HSE gives the O vacancy (V(O)) in cuprous oxide (Pn-3m) a total spin moment for q = 0 of 0 Bohr magnetons.
HSE gives the B-B pair (B(Ge)–B(Si)) in zinc-blende Si0.5Ge0.5 (ordered alloy) a total spin moment for q = -2 of 0 Bohr magnetons.
HSE gives the Mg-vacancy pair (Mg(In)–V(P)) in zinc-blende indium phosphide a total spin moment for q = +2 of 0 Bohr magnetons and a total spin moment for q = 0 of 0 Bohr magnetons.
HSE predicts that the Si-Si pair (Si(Ga)–Si(Ga)) in zinc-blende gallium phosphide has a total spin moment for q = +2 of 0 Bohr magnetons, a total spin moment for q = +1 of 1 Bohr magnetons and a total spin moment for q = 0 of 0 Bohr magnetons.
HSE gives the P-vacancy pair (P(Si)–V(O)) in quartz (silica) (P3_221) (remark: P_Si–v_O(+3) may not be converged) a total spin moment for q = +3 of 0 Bohr magnetons.
HSE gives the Zn-vacancy pair (Zn(In)–V(In)) in bixbyite indium oxide (remark: the host may rearrange around Zn_In–v_In(0)) a total spin moment for q = 0 of 2 Bohr magnetons.
HSE gives the Ga-Ga pair (Ga(Sn)–Ga(Sn)) in α-tin monoxide (P4/nmm) a total spin moment for q = +2 of 0 Bohr magnetons, a total spin moment for q = 0 of 0 Bohr magnetons and a total spin moment for q = -2 of 0 Bohr magnetons.
HSE gives the Al-F pair (Al(Si)–F(O)) in zircon-type hafnium silicate a total spin moment for q = +1 of 1 Bohr magnetons and a total spin moment for q = 0 of 0 Bohr magnetons.
HSE gives the Li-O pair (Li(i)–O(i)) in diamond cubic silicon a total spin moment for q = +1 of 0 Bohr magnetons.
HSE predicts that the C-F pair (C(O)–F(i)) in monoclinic zirconia (P2_1/c) (remark: C_O–F_i(+3) can rearrange into a lower defect; C_O–F_i can rearrange into a lower defect) has a total spin moment for q = +3 of 0 Bohr magnetons.
HSE gives the Al-Y pair (Al(Si)–Y(Zr)) in zirconium silicate (I4_1/amd) (remark: the host may rearrange around Al_Si–Y_Zr(+1)) a total spin moment for q = +1 of 3 Bohr magnetons.
HSE gives the Si-Ti pair (Si(N)–Ti(Si)) in beta-silicon nitride (remark: some electrons of Si_N–Ti_Si(-3) may be the host's own; another spin is within 0.1 eV) a total spin moment for q = -3 of 0 Bohr magnetons.
HSE predicts that S on N's site next to interstitial F in wurtzite GaN (P63mc) (remark: the host may rearrange around S_N–F_i(+2)) has a total spin moment for q = +2 of 0 Bohr magnetons.
HSE predicts that the S-W pair (S(O)–W(Hf)) in monoclinic hafnium oxide (P2_1/c) (remark: a level of S_O–W_Hf may be missing) has a total spin moment for q = +4 of 0 Bohr magnetons, a total spin moment for q = +2 of 0 Bohr magnetons, a total spin moment for q = +1 of 1 Bohr magnetons, a total spin moment for q = 0 of 2 Bohr magnetons and a total spin moment for q = -1 of 3 Bohr magnetons.
HSE predicts that C on As's site next to Zn on Ga's site in zinc-blende GaAs (F-43m) has a total spin moment for q = -2 of 0 Bohr magnetons.
HSE gives the Be-Ga pair (Be(Si)–Ga(Si)) in 4H-silicon carbide (remark: another spin is within 0.1 eV) a total spin moment for q = 0 of 1 Bohr magnetons and a total spin moment for q = -1 of 0 Bohr magnetons.
HSE predicts that the B-B pair (B(N)–B(N)) in hexagonal boron nitride has a total spin moment for q = +1 of 1 Bohr magnetons, a total spin moment for q = 0 of 0 Bohr magnetons, a total spin moment for q = -1 of 1 Bohr magnetons and a total spin moment for q = -2 of 0 Bohr magnetons.
HSE predicts that the O-Si pair (O(As)–Si(Al)) in zinc-blende aluminum arsenide has a total spin moment for q = +2 of 0 Bohr magnetons, a total spin moment for q = +1 of 1 Bohr magnetons and a total spin moment for q = 0 of 0 Bohr magnetons.
HSE gives a Mg substitutional on Ge (Mg(Ge)) in alpha-quartz germanium dioxide (P3_121) a total spin moment for q = -1 of 1 Bohr magnetons and a total spin moment for q = -2 of 0 Bohr magnetons.
HSE gives the Zr-N pair (Zr(Al)–N(i)) in wurtzite aluminum nitride (P6_3mc) (remark: another spin is within 0.1 eV) a total spin moment for q = +2 of 2 Bohr magnetons.
HSE predicts that the Al-Mg pair (Al(C)–Mg(C)) in cubic diamond (carbon) has a total spin moment for q = +1 of 2 Bohr magnetons, a total spin moment for q = 0 of 1 Bohr magnetons and a total spin moment for q = -1 of 0 Bohr magnetons.
HSE predicts that Ga vacancy in CuAu-I ordered InGaAs2 (P-4m2) (an ordered alloy) (remark: v_Ga can rearrange into a lower defect) has a total spin moment for q = -2 of 1 Bohr magnetons and a total spin moment for q = -3 of 0 Bohr magnetons.
HSE predicts that the Al-Ta pair (Al(Hf)–Ta(Hf)) in ordered Hf0.5Zr0.5O2 (Pc) (ordered alloy) (remark: the host may rearrange around Al_Hf–Ta_Hf(+2)) has a total spin moment for q = +2 of 2 Bohr magnetons.
HSE predicts that the F-F pair (F(O)–F(O)) in rock-salt magnesium oxide has a total spin moment for q = +2 of 0 Bohr magnetons and a total spin moment for q = 0 of 0 Bohr magnetons.